According to optB86b-vdW, Pt2Mo-type MoNi₂ (space group Immm, No. 71) has a heat of formation of -0.1 eV per atom. According to LDA, Ba4SeSTe2 (space group Pmm2) (remark: doubtful: it includes the strain energy of another functional's geometry) has a heat of formation of -2.1 eV per atom. According to PBEsol, tetragonal Ga₂S₂Se₂Zn (space group P4̄2m, No. 111) (2 + 2 superlattice) has a heat of formation of -0.7 eV per atom. At the BEEF-vdW level, Mn6CoNi (space group P-6m2) (1 + 1 superlattice) (remark: doubtful: it includes the strain energy of another functional's geometry) shows a heat of formation of 0.1 eV per atom. At the r2SCAN level, rhombohedral Co₃IrNbTa (space group R3m, No. 160) shows a heat of formation of -0.2 eV per atom. According to SCAN, tetragonal Al₅Cu (space group P4/mmm, No. 123) (remark: doubtful: it includes the strain energy of another functional's geometry) has a heat of formation of -0.1 eV per atom. At the r2SCAN level, tetragonal CoZn₃ (space group I4/mmm, No. 139) (remark: doubtful: it includes the strain energy of another functional's geometry) shows a heat of formation of 0.0 eV per atom. According to PBEsol, hexagonal BiInO₃ (space group P6₃/mmc, No. 194) has a heat of formation of -1.4 eV per atom. At the HSE06 level, rhombohedral BaFeO₆RuSr (space group R3̄m, No. 166) (2 + 2 superlattice) shows a heat of formation of -2.1 eV per atom. According to TM, hexagonal ordered Ba₀.₅Sr₀.₅ZrAs₂ (space group P6̄m2, No. 187) (1 + 1 superlattice) has a heat of formation of -1.2 eV per atom. According to r2SCAN, orthorhombic Ru₂Ta₅V₅ (space group Pmmm, No. 47) (1 + 1 superlattice) has a heat of formation of -0.2 eV per atom. According to PBEsol, orthorhombic Au₄BiIn₂Sb (space group Amm2, No. 38) (2 + 2 superlattice) has a heat of formation of -0.1 eV per atom.